* Ba2NiZn3Ge4 (#115): DFT-r2SCAN reflectance trough wavelength 630 nm, minimum reflectance of the dip 48 %
* Ca2AuAs2 (#12): DFT-r2SCAN reflectance trough wavelength 560 nm, minimum reflectance of the dip 37 %
* Ta4ZnSiC2 (P-6m2): DFT-r2SCAN reflectance trough wavelength 400 nm, minimum reflectance of the dip 42 %
* Sr2Cu3AgSn4 (#115): DFT-r2SCAN reflectance trough wavelength 490 nm, minimum reflectance of the dip 30 %
* Pt2MnAl (#123): DFT-r2SCAN reflectance trough wavelength 500 nm, minimum reflectance of the dip 43 %
* ZrBi (#63): DFT-r2SCAN reflectance trough wavelength 440 nm, minimum reflectance of the dip 45 %
* HfFeNi4 (#216): DFT-r2SCAN reflectance trough wavelength 440 nm, minimum reflectance of the dip 49 %
* Ni5AgZn6 (#65): DFT-r2SCAN reflectance trough wavelength 410 nm, minimum reflectance of the dip 35 %
* ErCu2Si2 (#139): DFT-r2SCAN reflectance trough wavelength 510 nm, minimum reflectance of the dip 44 %
* MgTaCo2 (P4/mmm): DFT-r2SCAN reflectance trough wavelength 460 nm, minimum reflectance of the dip 45 %
* La4Bi4O3S8F (#121): r2SCAN+rVV10 reflectance trough wavelength 490 nm, minimum reflectance of the dip 33 %
* ScAu (#11): DFT-r2SCAN reflectance trough wavelength 430 nm, minimum reflectance of the dip 37 %